crystal; system; theory; remark; result
SiH3CH3* → CH3* + SiH3* on Si-terminated CoSi2(111) with 1.8 PF3 nm⁻² preadsorbed; supercell area of 1.12 nm²; rev-vdW-DF2; not checked against measurements; reaction energy (each species adsorbed separately) -0.60 eV
reaction SiH2SiH2* → 2 SiH2* on Si-terminated ZrSi2(021) (axes c < a < b); -; optB88-vdW//rev-vdW-DF2; not checked against measurements; reaction energy (each species adsorbed separately) 0.37 eV
hydroxylated anatase TiO2(001), with 4.7 terminal OH per nm²; "reaction O-H* + O-Ti(OMe)3* → (O)2Ti(OMe)2* + MeOH (later ligand exchange; following O-H* + Ti(OMe)4 → O-Ti(OMe)3* + MeOH; the grafted Ti is bonded to one O and one OH of the surface), 1.28 nm² cell"; r²SCAN+rVV10; not checked against measurements; reaction energy (to the separated products, at the best site found) 0.93 eV
α-quartz SiO2(10-10) with a vicinal silanol density of 7.6 nm⁻²; "etch step (*O)2SiF2 + HF(g) + NH3(g) → (*O)SiF3 + *OH + NH3(g) (HF breaking the Si-O back bond, with NH3 as the proton's relay; once the site has reacted with 1 HF), cell area 1.31 nm²"; HSE06-D3(BJ)//r²SCAN+rVV10 with a ωB97M-V cluster correction; not checked against measurements; "reaction energy (from the separated reactants to the separated products) -0.05 eV; reaction energy (from the separated reactants to the adsorbed products, before desorption) -0.56 eV"
amorphous HfAl2O5; reaction Hf-O + HCl → Hf-Cl + H-O of one molecule with one Hf-O bond, lowest found in a search over such bonds; r²SCAN+rVV10; "this method missed its lab check on reaction energies; a learned potential made the glass; the search is unsure in glasses with a metal; the attacked bond doesn't fully break"; reaction energy (from the free gas and the empty glass, negative if favourable) -0.77 eV
*CH3OH → *CH3O + *H on CO*-precovered Ir(111), 7.8 CO* nm⁻²; supercell area of 1.03 nm²; RPBE//rev-vdW-DF2; "not checked against measurements; the layer rearranges into a higher form than its reference, and a lower one may exist"; reaction energy (each species adsorbed separately) 0.33 eV
4H-SiC(0001), with one H on each top Si atom; "etch step (*C)2SiH2 + H(g) → (*C)SiH2• + *CH (H• breaking the Si-C back bond, from the C side; once the site has reacted with 1 H2), 0.98 nm² cell"; HSE06-D3(BJ)//r²SCAN+rVV10; "not checked against measurements; on the hexagonally stacked one of this polytype's two terraces; other bonds change too"; reaction energy (from the separated reactants to the product) -0.34 eV
reaction Al(CH3)3* + CuCl* → Al(CH3)3Cl* + Cu* on Al/Cu-terminated η2-CuAl(001) (axes b < c < a); -; RPBE//rev-vdW-DF2; this method puts whole depositions too far uphill; reaction energy (each species adsorbed separately) 0.33 eV
H-containing amorphous SiBCN (8 at.% H, simulated as Si28B24N54C8H10); reaction Si-C + CH3OH → Si-OCH3 + H-C of one molecule with one Si-C bond, single typical site: bond length 1.9 Å, Si under attack with 3 N and 1 C neighbors, departing C with 2 B and 2 Si neighbors and angles to the bond of 99°, 107° and 119°; rev-vdW-DF2 on r²SCAN+rVV10 geometries; "the same calculation in r2SCAN+rVV10 missed its lab check on reaction energies; the glass is a bond-switching model; this glass's gap and easiest reactions may be those of defects"; reaction energy (from the free gas and the empty glass, negative if favourable) 3.99 eV
Y2O3(111) (bixbyite), fluorinated with 9.3 F atoms per nm²; etch step *YF3 + *O + HF(g) + HF(g) → *YF3-F + *O-H + HF(g) (HF splitting its H-F bond over YF3 and O, with a second HF as the proton's relay), cell area 1.94 nm²; rev-vdW-DF2//r²SCAN+rVV10; "not checked against measurements; an adsorbed atom ends beneath the surface; the surface has many forms, and lower ones may exist"; reaction energy (from the separated reactants to the separated products, at the best site found) -0.56 eV
the reaction Al(CH3CH(CH2)CH3)3I* → Al(CH3CH(CH2)CH3)2I* + CH3CH(CH2)CH3* on Al/Cu-terminated θ-CuAl2(101); -; r²SCAN+rVV10//rev-vdW-DF2; this method puts whole depositions too far uphill; reaction energy (each species adsorbed separately) -0.76 eV
the reaction Zr(C2H4)Cp2Cl* → ZrCp2Cl* + C2H4* on Al-terminated D023-ZrAl3(110); -; optB88-vdW//rev-vdW-DF2; this method puts whole depositions too far uphill; reaction energy (each species adsorbed separately) -0.50 eV
HfCl4* + SiI3* → HfCl3* + SiClI3* over Si-terminated HfSi(210), with the axes ordered b < c < a; -; optB88-vdW//rev-vdW-DF2; "this method puts whole depositions too far uphill; an adsorbate has partly split; a pose with a barely broken bond is lower"; reaction energy (each species adsorbed separately) 0.82 eV
Cl-terminated m-HfO2(-111) (9.2 Cl nm⁻²); ligand transfer Cl* + Ga(CH3)3 → CH3* + GaCl(CH3)2, which hands CH3 to a top Hf atom (originally bonded to 4 O and 3 Cl), 1.31 nm² supercell; RPBE//r²SCAN+rVV10; "not checked against measurements; a far lower form of the product probably exists; includes the strain of a crowded layer"; "reaction energy (from the separated reactants to the separated products) 0.52 eV; reaction energy (from the separated reactants to the adsorbed products, before desorption) 0.65 eV; desorption energy of the gaseous product -0.13 eV"
H-containing amorphous SiOCN (11 at.% H, simulated as Si40O40N18C10H14); reaction Si-C + H2S → Si-SH + H-C of one molecule with one Si-C bond, lowest of all such bonds tested; r²SCAN+rVV10; "this method missed its lab check on reaction energies; the glass is a bond-switching model; includes a lasting rearrangement of the glass"; reaction energy (from the free gas and the empty glass, negative if favourable) -2.49 eV
clean β-Si3N4(0001) surface; etch step CHF3(g) → CHF (on 1 N) + 2 F (each on 1 Si), with the surface's Si-N parted, and Si-N and Si-N formed (CHF3 breaking its C-F bond), cell area 1.50 nm²; rev-vdW-DF2//r²SCAN+rVV10; "not checked against measurements; the surface is metastable, as it has a lower form"; reaction energy (from the separated reactants to the product) -5.39 eV
SiH4* → SiH3* + H* on Ru/Si-terminated RuSi(110) (CsCl-type) with 14.4 Si per nm² already adsorbed; supercell area of 0.97 nm²; optB88-vdW//rev-vdW-DF2; "not checked against measurements; the surface itself rearranges"; reaction energy (each species adsorbed separately) -0.56 eV
cleavage of the CuO–cod bond of adsorbed CuO(cod) on the (111) surface of Cu; cod: 1,5-cyclooctadiene; optB88-vdW//rev-vdW-DF2; this method puts whole depositions too far uphill; reaction energy (each species adsorbed separately) 1.03 eV
the reaction SiH4* + Cl* → SiH3* + HCl* on Si-terminated Mo5Si3(110); -; rev-vdW-DF2; not checked against measurements; reaction energy (each species adsorbed separately) 1.19 eV
porous organosilicate glass (SiCOH) with two methyl groups to three Si (modelled as Si27C18O45H54); reaction Si-O + CH3OH → Si-OCH3 + H-O of one molecule with one Si-O bond, lowest found in a search over such bonds; r²SCAN+rVV10; "this method missed its lab check on reaction energies; the glass is a bond-switching model"; reaction energy (from the free gas and the empty glass, negative if favourable) -0.44 eV
ALD surface step HCOOH* + Cl* → HCOO* + HCl* on Ru(0001) with 5.9 nm⁻² of preadsorbed Cl; supercell area of 1.02 nm²; RPBE//rev-vdW-DF2; not checked against measurements; reaction energy (each species adsorbed separately) 0.43 eV
surface reaction SiH2I2(ads) → SiHI2(ads) + H(ads) on Co/Si-terminated CoSi(100) initially covered with CO at 3.4 per nm²; supercell area of 1.17 nm²; RPBE//rev-vdW-DF2; "not checked against measurements; an adsorbed state may be short-lived"; reaction energy (each species adsorbed separately) -0.02 eV
biaxially strained GaN(10-10) (−1.5% in plane, otherwise clean); reaction H* + H* → H2(g) (recombinative desorption) at two bonded surface atoms (Ga-H and N-H), 1.28 nm² supercell; rev-vdW-DF2//r²SCAN+rVV10; not checked against measurements; "reaction energy (to the separated products) 1.78 eV; reaction energy (to the adsorbed products, before desorption) 1.67 eV; desorption energy of the gaseous product 0.12 eV"
reaction Ru(cyclo[CCHCHCHCH])(Cp)* → Ru(Cp)* + cyclo[CCHCHCHCH]* on Al/Ru-terminated RuAl(110); -; r²SCAN+rVV10//rev-vdW-DF2; "this method puts whole depositions too far uphill; an adsorbate's ring lies on the surface, and has nearly left its metal; the slab's lower magnetic state isn't used"; reaction energy (each species adsorbed separately) -0.13 eV
reaction HfH(Cp)* → HfH* + (Cp)* on Hf/N-terminated HfN(100); -; rev-vdW-DF2; this method puts whole depositions too far uphill; reaction energy (each species adsorbed separately) 1.29 eV
amorphous-phase LaAlO3; reaction La-O + CH3OH → La-OCH3 + H-O of one molecule with one La-O bond, bond length 2.37 Å, site chosen for a low product, attacked atom La (6 O), leaving atom O (4 La, at 96°, 115° and 138° to the bond); rev-vdW-DF2 on r²SCAN+rVV10 geometries; "the same calculation in r2SCAN+rVV10 missed its lab check on reaction energies; a learned potential made the glass; other bonds change too; the search is unsure in glasses with a metal; the molecule splits at another bond first; the attacked bond doesn't fully break"; reaction energy (from the free gas and the empty glass, negative if favourable) -1.01 eV
the reaction CH3CH2CH2CH* → CH3CH2CH2C* + H* on Pt(111); -; optB88-vdW//rev-vdW-DF2; not checked against measurements; reaction energy (each species adsorbed separately) -0.69 eV
amorphous-phase Hf2Si2O5N2; reaction Si-O + NH3 → Si-NH2 + H-O of one molecule with one Si-O bond, typical-bond average, N = 3; r²SCAN+rVV10; "this method missed its lab check on reaction energies; a learned potential made the glass; the search is unsure in glasses with a metal; at some sites it includes a lasting rearrangement of the glass"; reaction energy (from the free gas and the empty glass, negative if favourable) 0.93 eV
dissociation of adsorbed Al(N(CH3)2)2(EtCp) into Al(N(CH3)2)(EtCp) and N(CH3)2, both adsorbed, on Al-terminated NiAl(100); -; optB88-vdW//rev-vdW-DF2; "this method puts whole depositions too far uphill; an adsorbate's ring lies on the surface, and has nearly left its metal"; reaction energy (each species adsorbed separately) -0.15 eV
reaction Rh(CH2CHCH2)* → Rh* + CH2CHCH2* on Al/Rh-terminated RhAl(110) precovered with 3.0 I per nm²; supercell area of 1.01 nm²; optB88-vdW//rev-vdW-DF2; this method puts whole depositions too far uphill; reaction energy (each species adsorbed separately) 0.21 eV
dissociation of adsorbed CH2CH into CH2C* and H* on Al-terminated Ni2Al3(10-11); -; RPBE//rev-vdW-DF2; not checked against measurements; reaction energy (each species adsorbed separately) -0.33 eV
bare monoclinic ZrO2(-111); "reaction WF5* → WF4* + F* (further dissociation; following WF6 → WF5* + F*; the grafted W is bonded to two O of the surface), 1.33 nm² cell"; rev-vdW-DF2//r²SCAN+rVV10; not checked against measurements; "reaction energy -0.10 eV; reaction energy (to the product, at the best site found) -0.82 eV"